- (001) rock-salt rubidium fluoride surface [#225], 14.0 Å thin film: HSE06@PBE calculated VBM–CBM gap 6.81 eV [experiment: bulk RbF (Fm-3m): band gap 10.4 eV]
- beta-lithium gallium oxide: DFT (r2SCAN) calculated VBM–CBM gap 3.91 eV [experiment: band gap 5.6 eV (orthorhombic)]
- PbBrI [R3m]: DFT (r2SCAN) calculated VBM–CBM gap 2.79 eV
- Al4GeO8 [#12]: DFT (PBEsol) calculated VBM–CBM gap 3.88 eV
- GaAlB2N4 [#156]: DFT (PBE) calculated VBM–CBM gap 3.55 eV
- Ru [Fm-3m], (111) surface, 19.6 Å film: WC+SOC calculated VBM–CBM gap 0.00 eV [experiment: bulk Ru (hexagonal, P63/mmc): band gap 0 eV (a metal, no gap)]
- yttrium oxytelluride [#139]: DFT (PBEsol) calculated VBM–CBM gap 1.01 eV
- AlInGa2O6 [#146]: DFT (PBE) calculated VBM–CBM gap 2.73 eV